Ti4C3N (R-3m), Cl substituting for N, 1 in 4 by DFT-LDA => density of electronic states g(E) within roughly 0.4 eV on either side of the Fermi level 0.273 states/eV per atom
ZrTi4N5 (R-3m), neutral Zr vacancy, 40-atom cell by WC => density of electronic states g(E) within roughly 0.4 eV on either side of the Fermi level 0.368 states/eV per atom
TiTaSi4 (Amm2), neutral Si vacancy (site 3 of 4), 30-atom cell by DFT (PBE) => density of electronic states g(E) within roughly 0.4 eV on either side of the Fermi level 0.314 states/eV per atom
tetragonal RhPt (P4/mmm, No. 123), neutral B interstitial (B$_{\mathrm{i}}$), 32-site supercell by r2SCAN meta-GGA => density of electronic states g(E) within roughly 0.4 eV on either side of the Fermi level 1.503 states/eV per atom